| crystal | space group | system | measured | theory | result |
|---|---|---|---|---|---|
| Mg2Sn3O8 | C2/m | - | - | r2SCAN meta-GGA | root mean square displacement (RMSD) of Mg along the crystallographic a axis at 298 K 0.078 Å; square root of the b-axis mean-square displacement of Mg at 298 K 0.080 Å; Mg c-axis RMS displacement at 298 K 0.082 Å; root mean square displacement (RMSD) of Sn along the crystallographic a axis at 298 K 0.076 Å; square root of the b-axis mean-square displacement of Sn at 298 K 0.061 Å; Sn c-axis RMS displacement at 298 K 0.058 Å |
| pyrochlore Ca2Ta2O7 | - | n-type conduction | - | HSE06 with spin–orbit coupling | thermoelectric power (TEP) at 300 K with doping of 1e+18 per cubic centimetre -534 uV/K; thermoelectric power (TEP) at 300 K with doping of 1e+19 per cubic centimetre -338 uV/K; thermoelectric power (TEP) at 300 K with doping of 1e+20 per cubic centimetre -164 uV/K; thermoelectric power (TEP) at 300 K with doping of 1e+21 per cubic centimetre -73 uV/K |
| CaMgTi2O6 | R3 | - | - | r2SCAN meta-GGA | optical permittivity ε_opt 4.42; ionic dielectric constant 14.2; optical index n 2.10; linear birefringence 0.259; reflectivity below the band gap 0.126; clamped-ion polarisability 14.1 Å³ per formula unit |
| RbGa3 | I-4m2 | at a temperature of 300 K | - | r2SCAN meta-GGA | upper cut-off frequency enclosing 50% of the integrated spectral thermal conductivity κ(ω) 36 cm⁻¹; upper cut-off frequency enclosing 90% of the integrated spectral thermal conductivity κ(ω) 82 cm⁻¹ |
| KCuPO4 | Cmce | at a temperature of 300 K | - | r2SCAN meta-GGA | median heat-carrier speed in the least thermally conductive direction 1.9 km s⁻¹; median phonon lifetime (heat-carrying modes, minimum-κ direction) 13 ps |
| In5S5Br | Pmn2_1 | - | - | HSE06 hybrid DFT | optical permittivity ε_opt 7.06; optical index n 2.66; linear birefringence 0.083; reflectivity below the band gap 0.205; clamped-ion polarisability 43.7 Å³ per formula unit |
| Tl2TeS3 | Pnma | at 300 K | - | r2SCAN+rVV10 | frequency ω at which the normalized cumulative κL of 100 nm grains reaches 50% 23 cm⁻¹; frequency ω at which the normalized cumulative κL of 100 nm grains reaches 90% 85 cm⁻¹ |
| GeSi3 | P-4m2 | - | - | HSE06 hybrid DFT | optical permittivity ε_opt 11.7; optical index n 3.43; linear birefringence 0.004; reflectivity below the band gap 0.300; clamped-ion polarisability 15.5 Å³ per formula unit |
| LaMnO4 | I4_1/amd | at a temperature of 300 K | - | r2SCAN+U | lattice heat conductivity 8.0 W/mK; κL (isotopically pure) 8.0 W/mK; lattice thermal conductivity at a grain size of 100 nm 5.5 W/mK; thermal diffusivity α (lattice only) 3.8 mm²/s; constant-volume volumetric heat capacity ρc_v 2.14 MJ/(m³ K); anharmonic phonon linewidth as a percentage of phonon frequency (weighted by heat capacity) 1.8 |
| Sr3BiN | P6_3/mmc | at a temperature of 600 K | - | r2SCAN+rVV10 | frequency ω at which the normalized cumulative κL of 100 nm grains reaches 50% 61 cm⁻¹; frequency ω at which the normalized cumulative κL of 100 nm grains reaches 90% 325 cm⁻¹ |
| wurtzite CuI | - | - | CuI (F-43m): electronic permittivity 5.5 (optical dielectric constant); CuI (marshite, F-43m): refractive index 2.345 (at 589 nm) | r2SCAN and r2SCAN+rVV10 | optical permittivity ε_opt 5.68; ionic dielectric constant 1.02; optical index n 2.38; linear birefringence 0.031; reflectivity below the band gap 0.167; clamped-ion polarisability 7.78 Å³ per formula unit |
| Co3Fe4(PO4)6 | P-1 | - | - | r2SCAN+U and HSE06 | optical permittivity ε_opt 3.48; ionic dielectric constant 6.15; optical index n 1.87; linear birefringence 0.060; reflectivity below the band gap 0.091; clamped-ion polarisability 44.3 Å³ per formula unit |